Simulation summary

formula; symmetry; system; theory; remark; result
gas-phase reaction Al(CH3CH(CH2)CH3)2(hfac) → AlH(CH3CH(CH2)CH3)(hfac) + CH3C(CH2)CH3; -; hfac: hexafluoroacetylacetonate; PBE0-D3(BJ); the same calculation in ωB97M-V missed its lab check on main-group barriers; "activation enthalpy at 298 K (one step) 178.9 kJ mol⁻¹; ΔS‡(298 K, 1 bar), single step -8 J/(mol K)"
amorphous InGaZnO4 of low density (5.53 g/cm³); -; "Ga atom (bonded to 4 O; 3.26 Å from the defect) at an O vacancy (charge +2; the missing O was bonded to 1 In and 3 Zn; nearest metals Zn at 2.1 Å, In at 2.2 Å, Zn at 2.7 Å, Zn at 2.8 Å and Ga at 3.3 Å)"; HSE06 on r2SCAN geometries; "such values missed their lab check; a learned potential made the glass"; ⁷¹Ga QCC (C_Q) -8.1 MHz
gas-phase reaction Te(tBu)Cl → TeCl + tBu; -; -; a collision-limit estimate on r2SCAN-D4//PBE0-D3(BJ); "not checked against measurements; spin-orbit coupling is treated only roughly"; "upper-bound log10 k(p→∞) at 200 °C, with k in s⁻¹ -0.5; upper-bound log10 k(p→∞) at 300 °C, with k in s⁻¹ 2.9; upper-bound log10 k(p→∞) at 400 °C, with k in s⁻¹ 5.2"
MeSH adsorbed on Si0.5Ge0.5(100)-(2×1), with one H on each dimer atom; -; coverage 0.82 × 10¹⁴ cm⁻², molecular state; r2SCAN+rVV10; one random arrangement of the alloy; "adsorbate charge state from Bader charge analysis (net charge, electron gain negative) -0.02 e; adsorption-induced change in vacuum level, ΔE_vac 0.32 eV"
dissociation of adsorbed CH2CC into adsorbed CHCC and H on Ni(111); -; -; RPBE//rev-vdW-DF2; -; E_TS − E_IS, with the adsorbed reactant as initial state 1.07 eV
near-interface oxygen vacancy in a-Al2O3/a-InGa3Zn2O8; -; at a depth of 4.9 Å in amorphous InGa3Zn2O8 from interface 1, with 1 Ga, 1 In and 1 Zn nearest neighbors; HSE; one site in one model; "total spin magnetic moment (q = 0) 0.00 Bohr magnetons; minimum cross-vacancy Zn-In distance, q = 0 2.94 Å"
hydrogenated amorphous silicon nitride (a-SiN:H, 20 at.% H, Si44N62H26 supercell); -; reaction Si-H + CH3OH → Si-OCH3 + H2 of one molecule with one Si-H bond, at one Si–H bond of length 1.48 Å chosen for a low saddle-point energy, with nearest neighbours 1 H and 3 N for the attacked atom and 1 Si for the leaving atom; r2SCAN+rVV10; "this method missed its lab check on reaction energies; the glass is a bond-switching model"; energy of reaction (referenced to the free gas and pristine glass, with the byproduct desorbed to the gas phase, negative when favorable) -1.45 eV
dissociation of adsorbed O3 into adsorbed O2 and O on Ir(211); -; -; optB88-vdW//rev-vdW-DF2; "the same calculation in rev-vdW-DF2 missed its lab check; it probably has a faster way to split; no saddle, as the path falls straight to the products"; E_max(proposed path) − E(gas-phase reactant) -3.63 eV
Ru (0001), bare; -; "reaction RuO4 → RuO3* + O* at a full inhibitor layer of acetic acid (bound by AcOH → C2H3O2* + ½ H2; 7.6 per nm²), less one molecule per cell,, supercell area of 1.57 nm²"; optB88-vdW//r2SCAN+rVV10; not checked against measurements; "apparent barrier (transition state vs. separated reactants) -2.86 eV; transition-state energy difference between the inhibited and uninhibited surfaces (inhibited − uninhibited, each at its best site) 1.70 eV; E(adsorbed products) − E(separated reactants) -3.17 eV"
N-precovered Mo(321) (10.8 N per nm²) with adsorbed Mo(CO)2; -; A = 1.11 nm²; rev-vdW-DF2; "the surface itself rearranges; the layer rearranges into a higher form than its reference, and a lower one may exist; the layer has a lower arrangement that the search missed; the search may have missed a lower arrangement of the layer"; "shortest Mo(adsorbate)–Mo(surface) bond length 2.61 Å; largest Mo-C bond length inside the adsorbate 2.06 Å; largest C-O bond length inside the adsorbate 1.16 Å"
first intermediate in the aqueous cleavage of the Si-N bond of Si(NH2)3-NHSi(CH3)3 (a cluster model of SiCN) by F⁻; -; "3 further explicit waters, etchant at 1 mol/L, associative path; at this point: adduct"; B3LYP-D4/C-PCM; -; "Si-N bond distance (bond to the leaving group) 1.757 Å; length of the new Si-F bond 1.786 Å; ∠(new bond, bond to LG) 88 °"
transition state for diffusion of C into the Ru/Si-terminated CsCl-type RuSi(110) surface; -; 1.4 C/nm², most stable surface site ↔ most stable subsurface site within the top 2.15 Å; rev-vdW-DF2; -; "largest atomic displacement in the host lattice 1.08 Å; E_strain(host) 1.73 eV"
the reaction Sc(N(CH3)2)3* → Sc(CH3NCH2)(N(CH3)2)2* + H* on Al/Sc-terminated Al3Sc(111); -; -; rev-vdW-DF2; this method puts whole depositions too far uphill; ΔE_rxn (species adsorbed separately) -0.02 eV
amorphous In-Ga-Zn-O (In:Ga:Zn = 1:4:1); -; "Ga atom (bonded to 5 O; to 4 O without the defect; 3.82 Å from the defect) at an O vacancy holding one H (charge -1; as H on metal; the missing O was bonded to 1 In and 2 Ga; nearest metals Ga at 1.4 Å, In at 1.9 Å, Ga at 2.1 Å, In at 3.4 Å and Ga at 3.5 Å)"; r²SCAN; "such values missed their lab check; a learned potential made the glass; metals trap two of the electrons, and in HSE06 such forms are almost never as stable as charge +1; the sign means little, as η is near 1"; "⁷¹Ga QCC (C_Q) -10.6 MHz; quadrupole asymmetry parameter η 0.98"
bare (111)-oriented copper surface; -; ordered monolayer of the alkyne C10H18 (R-C≡CH → RCC* + ½ H2, R = octyl), 3.64 molecules/nm², 1 per cell; rev-vdW-DF2; "this kind of calculation missed its lab check; such tilts were far too large"; inclination of the molecular tails to the surface normal 54 °
ZrN; Fm-3m; V_N–Cl complex, Cl coordinated by 6 Zr and 12 N; r²SCAN; -; "smallest ħω of the three localized Cl modes in a rigid host lattice 42 meV; second-lowest of the three local vibrational mode energies of Cl (host atoms fixed) 42 meV; highest vibrational mode energy ħω of Cl (host atoms fixed) 42 meV"
substitutional In on an Al site near the amorphous Al2O3/amorphous InGaZnO4 interface; -; z = 1.4 Å into a-Al2O3 (z = 0 at interface 1), bonding neighbors: 4 O; HISS; "one site in one model; shallow levels aren't counted"; only stable charge state within the gap of amorphous InGaZnO4 0.00 e
ZnTe; F-43m; interstitial W; r2SCAN+rVV10; -; "r_min(W–Zn), charge state q = +3 2.83 Å; r_min(W–Zn), charge state q = +2 2.68 Å; r_min(W–Zn), charge state q = +1 2.64 Å; r_min(W–Zn), charge state q = 0 2.65 Å"
surface reaction BN_ad → B_ad + N_ad on the Ni termination of δ-Ni2Si(100) (unit cell with b < a < c); -; -; optB88-vdW//rev-vdW-DF2; "the same calculation in rev-vdW-DF2 missed its lab check; the saddle has no imaginary mode on a rigid slab; the surface itself rearranges"; E_TS − E_IS, with the adsorbed reactant as initial state 1.78 eV
elementary step SiBr2Cl* → SiBr2* + Cl* on the Si-terminated (210) surface of TiSi (cell with b < c < a); -; -; harmonic transition-state theory on rev-vdW-DF2; this method missed its lab check on barriers; "log10 k_fwd (s⁻¹) at 200 °C 10.7; log10 k_fwd (s⁻¹) at 300 °C 11.0; log10 k_fwd (s⁻¹) at 400 °C 11.3; log10(k_rev/s⁻¹) at 300 °C, per site at unit coverages 9.1"
amorphous SiO2 with 4.1 OH per nm²; -; "reaction [C2H3O2]* + Ru(EtCp)2 → EtCp* + [C2H3O2]Ru(EtCp) (Ru(EtCp)2 = bis(ethylcyclopentadienyl)ruthenium) at a full inhibitor layer of acetic acid (bound by AcOH + OH* → C2H3O2* + H2O; 3.4 per nm²), less one molecule per cell,, 1.45 nm² cell"; optB88-vdW//r2SCAN+rVV10; "not checked against measurements; one patch of a glass that a learned potential made; the slab has a lower form"; "E(adsorbed products) − E(separated reactants) 0.98 eV; E(separated products) − E(separated reactants) 2.53 eV"
hydroxylated monoclinic ZrO2(-111), with 4.5 bridging OH per nm², carrying the product of O-H* + MoO2Cl2 → O-MoO2Cl* + HCl; -; reaction MoO2Cl* + H2 → MoHOCl(OH)*, supercell area of 1.33 nm²; ωB97M-V//r2SCAN+rVV10; "not checked against measurements; the precursor's own reaction is doubtful"; "E_a from the adsorbed state 1.88 eV; apparent barrier (transition state vs. separated reactants) 1.67 eV; E(adsorbed products) − E(separated reactants) 0.21 eV"
gas-phase dissociative ionization e⁻ + BCl2(OSiMe3) → BCl2 + OSiMe3⁺ (rearranged) + 2 e⁻; -; -; ωB97M-V//ωB97X-D3(BJ); not checked against measurements; thermochemical onset at 0 K 12.52 eV
amorphous HfO2 surface with an OH density of 6.7 nm⁻²; -; "(cyclopentadienyl)tris(dimethylamido)hafnium adsorbed on a full inhibitor layer of 2,2,6,6-tetramethyl-3,5-heptanedione (enol) (bound by Hthd + OH* → C11H19O2* + H2O; 1.7 per nm²), less one molecule per cell,, supercell area of 1.19 nm²"; r2SCAN+rVV10; "not checked against measurements; one patch of a glass that a learned potential made"; adsorption energy of the intact molecule, negative when bound -1.14 eV
reaction Cu(CH3N(CH3)CH2C(CH3)O)(dmap)* → Cu(dmap)* + CH3N(CH3)CH2C(CH3)O* on Al-terminated θ-CuAl2(001); -; dmap: 1-dimethylamino-2-propoxide; harmonic transition-state theory on optB88-vdW//rev-vdW-DF2; "the same calculation in rev-vdW-DF2 missed its lab check on barriers; an earlier saddle may be higher"; log10(k_rev/s⁻¹) at 300 °C, per site at unit coverages 0.7
anatase polymorph of TiO2 with substitution of 1 Ti by Sb and 1 O by N in every 8 formula units; -; minimum-energy arrangement among those tried, cell and ions relaxed to zero stress, Cm, a ≤ b along the undistorted anatase axes, single-domain state, fixed cell, 0 K; GGA-PBEsol; the same calculation in r2SCAN+rVV10 missed its lab check; "mean static dielectric constant ε_0 44.7; a-axis static dielectric constant 54.5; static permittivity ε_b 53.0; static dielectric constant along c 26.6"
thermal ALD of RhSi on Si-terminated MnP-type RhSi(011) (axes b < a < c) from [RhCl(PF3)2]2, then SiH4, then H2; -; doses: 10 Pa for 2 s then 100 Pa for 10 s then 100 Pa for 10 s, with 5 s purges; a mean-field microkinetic model on RPBE//rev-vdW-DF2 (worse than guessing on published processes); "this model missed its lab check; growth from the precursor alone may be false; some by-products' volatility is assumed; saturation is unsure, as dense layers rebuild the surface; a dose's limit may be the assumed depth at some temperatures"; "minimum ALD-window substrate temperature (50–400 °C scanned) 275 °C; highest temperature of the ALD window, scanned from 50 to 400 °C 400 °C"
gaseous PdMe; -; name: methylpalladium; CCSD(T)//ωB97X-D3(BJ); not checked against measurements; "IE_v 7.94 eV; adiabatic ionization potential 7.86 eV; VEA 1.23 eV; AEA 1.26 eV; anion vertical detachment energy 1.24 eV"
gas-phase dissociative electron attachment e⁻ + AsHPh → AsH + Ph⁻; -; -; ωB97M-V//ωB97X-D3(BJ); not checked against measurements; thermochemical onset at 0 K 1.98 eV
wurtzite GaN containing 33.3 at.% scandium relative to total cations; -; (0001) thin film under -3% biaxial strain, one quasirandom Ga32Sc16N48 supercell; DFT-LDA; not checked against measurements; "a 3.172 Å; lattice parameter c 5.301 Å"
monoclinic (P21/c) Hf0.5Zr0.5O2; -; clamped to the polar phase's (011) plane at -3% biaxial strain, in its own lowest orientation, one quasi-random Hf16Zr16O64 cell; r²SCAN; not checked against measurements; "smallest pseudocubic lattice constant 5.109 Å; pseudocubic lattice parameter b_pc, with a_pc ≤ b_pc ≤ c_pc 5.165 Å; longest pseudocubic lattice parameter 5.399 Å"
Ge(110) with H termination away from the reaction site; -; reaction CH3* + H* → CH4(g) (recombinative desorption) at two bonded surface atoms (Ge-CH3 and Sn-H), surface supercell of 1.36 nm²; transition-state theory on HSE06-D3(BJ)//r2SCAN+rVV10; "r2SCAN+rVV10 missed its lab check on barriers; a higher saddle may lie on the way; the surface rearranged as it relaxed"; "log k (base 10, s⁻¹), 300 °C -5.5; log k (base 10, s⁻¹), 400 °C -2.6; log k (base 10, s⁻¹), 500 °C -0.5"